HSE06 run on Hg₃TiS₂F₆ (P3̄m1) finished: calculated least direct gap = 4.45 eV
HSE06 run on K₂SiAs₂ (Ibam) finished: calculated least direct gap = 2.09 eV
HSE06 run on CuP₂ (P2₁/c) finished: calculated least direct gap = 1.54 eV
HSE06 run on PbCl2-type BaBrCl (Pnma) finished: calculated least direct gap = 5.65 eV, density = 4.41 g/cm³, energy above competing phases = -8 meV/atom [experiment: BaBrCl (Pnma): density 4.5 g/cm³ (Eu-doped)]
HSE06 run on LiCaF₃ (R3c) finished: calculated least direct gap = 9.67 eV
HSE06 run on CuHgTeBr (Pmma) finished: calculated least direct gap = 1.86 eV
HSE06 run on Sr₃Ga₂As₄ (C2/c) finished: calculated least direct gap = 1.46 eV
HSE06 run on hexagonal Ge₂Sb₂Te₅ finished: calculated least direct gap = 0.63 eV [experiment: optical gap 0.5 eV (hexagonal)]
r2SCAN run on Li₄SrN₂ (P4₂/mnm) finished: calculated least direct gap = 0.88 eV
HSE06 run on ordered HfI₁.₅Br₀.₅ (P2₁/m) finished: calculated least direct gap = 0.93 eV
r2SCAN run on Ba₄Ta₂O₉ (P6₃/m) finished: calculated least direct gap = 4.59 eV
HSE06 run on MgCN2 (R-3m) finished: calculated least direct gap = 5.87 eV, density = 2.45 g/cm³
r2SCAN+U run on CoF₃ (I4/m) finished: calculated least direct gap = 2.46 eV
HSE06 run on RaYCuSe3 (Cmcm) finished: calculated least direct gap = 2.15 eV
HSE06 run on Cs₄Au₂O (Pmma) finished: calculated least direct gap = 1.66 eV
HSE06 run on CuGaSe₂ (C222) finished: calculated least direct gap = 1.23 eV, density = 5.46 g/cm³ [experiment: CuGaSe2 (chalcopyrite, I-42d): band gap 1.65 eV (298 K), density 5.56 g/cm³]
HSE06 run on SrTi₂SnO₆ (R3m) finished: calculated least direct gap = 2.75 eV
r2SCAN run on Na₃V₃O₆(BO₃)₂ (Cc) finished: calculated least direct gap = 2.45 eV
HSE06 run on FeSeS (P2₁/c) finished: calculated least direct gap = 2.37 eV
HSE06 run on AgBiHf2O6 (Pmc21) finished: calculated least direct gap = 3.92 eV
HSE06 run on RbH₃S₂ (Cmc2₁) finished: calculated least direct gap = 4.84 eV
HSE06 run on BeSiF₆ (R3̄) finished: calculated least direct gap = 10.92 eV, density = 3.31 g/cm³, energy above competing phases = 155 meV/atom
HSE06 run on MgBe3V8O24 (P1) finished: calculated least direct gap = 4.31 eV
HSE06 run on RbAuI3 (C2/m) finished: calculated least direct gap = 1.28 eV
r2SCANh run on KMnO2 (P21/m) finished: calculated least direct gap = 3.47 eV, density = 3.81 g/cm³
r2SCAN+rVV10 run on ScHO (F-43m) finished: calculated least direct gap = 3.92 eV
PBE run on CsSn2IrS6 (C2/m) finished: calculated least direct gap = 1.71 eV
r2SCAN run on ordered K₁.₆Na₀.₄O (I4/m), no spin finished: calculated least direct gap = 2.33 eV
HSE06 run on Sr₃La₂W₂O₁₂ (R3̄) finished: calculated least direct gap = 4.78 eV
HSE06 run on KAl(SO₄)₂ (P3̄m1) finished: calculated least direct gap = 7.85 eV
r2SCAN+D4 run on SbAsClF₇ (P1̄) finished: calculated least direct gap = 4.37 eV
HSE06 run on 10H-SiC (P3m1) finished: calculated least direct gap = 4.12 eV [experiment: SiC (cubic, F-43m): smallest direct gap 6.0 eV (300 K)]